| crystal | system | method | remark | isotropic ¹¹⁵In hyperfine coupling a [MHz] | axial ¹¹⁵In hyperfine coupling b (A∥ = a + 2b) [MHz] |
|---|---|---|---|---|---|
| c-In$_{2}$O$_{3}$ | O self-interstitial, charge +1, spin 1/2, about C1 symmetry, nucleus: In with 6 O at 2.08 to 2.21 Å, 3.15 Å from the atom with the most spin | r²SCAN on HSE06 geometries | the isotropic part lacks core polarization | -35.0 | -0.23 |